| compound | theory | remark | heat of formation [eV per atom] |
|---|---|---|---|
| zinc-blende Si₀.₅Ge₀.₅ | revTPSS | doubtful: it includes the strain energy of another functional's geometry | 0.0 |